PBEsol gives a neutral Ge interstitial in Ge3Si5 in P3m1 (32-atom cell, Ge-rich) (remark: doubtful) a defect formation energy of 2.6 eV.
RPBE gives the neutral point defect V_Pt (next to 4 Pd and 8 Pt) in Li-Pt-Pd compound LiPt6Pd in P4/mmm, tetragonal (supercell size: 32 atoms, reference: pure elements) (remark: doubtful: it includes the strain energy of another functional's geometry) a defect formation energy of 1.2 eV.
PET-OMat-S+D3(BJ) (machine-learned potential) predicts that the neutral point defect S_Mo (site 2 of 2) in WMo3S6Se2 in P-6m2, hexagonal (supercell size: 36 atoms, reference: pure elements) has a defect formation energy of 5.4 eV.
r2SCAN gives the neutral point defect Vac_O (1-fold site) in tetragonal PbVO3 (supercell size: 30 atoms, reference: pure elements) (remark: doubtful: it includes the strain energy of another functional's geometry) a defect formation energy of 4.6 eV.
PBEsol predicts that the neutral point defect V_Ir in titanium iridium oxide (TiIrO4) in Cmmm, orthorhombic (supercell size: 24 atoms, reference: pure elements) has a defect formation energy of 3.3 eV.
PET-OMat-S (machine-learned potential) predicts that a neutral W vacancy in W2MoCrN4 in P-3m1 (32-atom cell, from the pure elements) has a defect formation energy of 0.4 eV.
SevenNet-l3i5 (machine-learned potential) predicts that a neutral F interstitial in rutile SnO2 in P42/mnm (24-atom cell, Sn-rich) has a defect formation energy of 0.9 eV.
PBEsol predicts that the neutral point defect V_Hf in HfZr2CN2 in P3m1, trigonal (supercell size: 24 atoms, reference: pure elements) has a defect formation energy of 5.8 eV.
PBEsol predicts that the neutral point defect V_Al (next to 1 As and 3 Bi) in GaAl3As3Bi in R3m, rhombohedral (supercell size: 32 atoms, reference: pure elements) has a defect formation energy of 0.8 eV.
r2SCAN+rVV10 predicts that a neutral Ga vacancy (site 2 of 2) in defect chalcopyrite ZnGa2S4 in I-4 (35-atom cell, from the pure elements) (remark: doubtful: it includes the strain energy of another functional's geometry) has a defect formation energy of 5.8 eV.
SevenNet-0+D3(BJ) (machine-learned potential) predicts that a neutral Pd vacancy in K2PdC2 in P-3m1 (30-atom cell, from the pure elements) has a defect formation energy of 1.3 eV.
PBEsol+D3(BJ) gives the neutral point defect V_Ag in rock-salt silver chloride (supercell size: 32 atoms, chemical potential limit: Ag-rich) a defect formation energy of 0.2 eV.
PBEsol predicts that a neutral Ge-on-C antisite in SnSi2CGe2 in P3m1 (24-atom cell, from the pure elements) has a defect formation energy of -0.8 eV.
vdW-DF gives a neutral Te interstitial in BiSb3Se2Te4 in Cm (30-atom cell, from the pure elements) (remark: doubtful: it includes the strain energy of another functional's geometry) a defect formation energy of 3.9 eV.
PBEsol predicts that a neutral Co-on-Mn antisite in MnCoB2 in I-4m2 (32-atom cell, from the pure elements) has a defect formation energy of 0.4 eV.
PET-OMat-S+D3(BJ) (machine-learned potential) gives a neutral S vacancy (site 3 of 3) in Mo4S3Se4Te in Pm (24-atom cell, from the pure elements) a defect formation energy of 3.7 eV.
PET-OMat-S (machine-learned potential) predicts that a neutral S vacancy in PbSnSSe in R3m (28-atom cell, from the pure elements) has a defect formation energy of 1.9 eV.
MACE-MPA-0 (machine-learned potential) gives the neutral point defect Zr_Mo in zirconium molybdenum nitride (ZrMoN2) in P-6m2, hexagonal (supercell size: 36 atoms, reference: pure elements) a defect formation energy of -2.5 eV.
PBEsol gives the neutral point defect V_Cl in fluorite-type strontium chloride (supercell size: 24 atoms, chemical potential limit: Sr-rich) a defect formation energy of 0.6 eV.
PBE+D3(BJ) gives the neutral point defect O_i in selenium monosulfide (SeS) in P2, monoclinic (supercell size: 24 atoms, chemical potential limit: Se-rich) a defect formation energy of -0.7 eV.
PET-OMat-S+D3(BJ) (machine-learned potential) gives the neutral point defect V_Te (site 1 of 3) in Cd2Zn4S3Te3 in Cm, monoclinic (supercell size: 36 atoms, reference: pure elements) a defect formation energy of 2.5 eV.
PBE+D3(BJ) predicts that the neutral point defect V_S (site 2 of 2) in GeSSe in P3m1, trigonal (supercell size: 24 atoms, reference: pure elements) has a defect formation energy of 1.4 eV.
LDA gives the neutral point defect Se_S in a sheet of TiSSe (supercell size: 36 atoms, reference: pure elements) (remark: doubtful: it includes the strain energy of another functional's geometry) a defect formation energy of 0.5 eV.
PET-OMat-S (machine-learned potential) predicts that the neutral point defect In_Al (site 1 of 2) in indium gallium aluminum antimonide (InGa2Al2Sb5) in Cm, monoclinic (supercell size: 30 atoms, reference: pure elements) has a defect formation energy of 0.1 eV.
r2SCAN predicts that the neutral point defect V_O (next to 2 Sb) in Ba2AlSbO6 in P4/mmm, tetragonal (supercell size: 30 atoms, reference: pure elements) has a defect formation energy of 4.0 eV.
PBE gives the neutral point defect Ni_Si in B20 nickel monosilicide in P213, cubic (supercell size: 32 atoms, chemical potential limit: Ni-rich) a defect formation energy of -2.2 eV.
PBEsol predicts that the neutral point defect V_O (site 7 of 8) in SnGeSi2O8 in Pm, monoclinic (supercell size: 48 atoms, reference: pure elements) has a defect formation energy of 3.3 eV.
PBEsol predicts that the neutral point defect Ge_Pd (site 1 of 2) in PdNiGeSi in Pm, monoclinic (supercell size: 32 atoms, reference: pure elements) has a defect formation energy of 2.8 eV.
PET-OMat-S (machine-learned potential) gives a neutral Ti vacancy in 1T-TiTe2 in P-3m1 (27-atom cell, Te-rich) (remark: doubtful: it includes the strain energy of another functional's geometry) a defect formation energy of 1.3 eV.
PET-OMat-S (machine-learned potential) predicts that a neutral B vacancy (site 2 of 2) in ReRuB4 in P-6m2 (24-atom cell, from the pure elements) has a defect formation energy of 2.0 eV.
PET-OMat-S (machine-learned potential) predicts that the neutral point defect V_Sb (site 2 of 4) in Ga2Al3AsSb4 in Cm, monoclinic (supercell size: 30 atoms, reference: pure elements) has a defect formation energy of 2.7 eV.
PBEsol predicts that the neutral point defect Ge_i in Ge5Si11 in Pm, monoclinic (supercell size: 32 atoms, chemical potential limit: Si-rich) has a defect formation energy of 3.1 eV.